GGA-PBEsol predicts that monoclinic Br2Fr2I3P (space group No. 8) (remark: doubtful) has an effective mass of electrons of 0.59 m_0.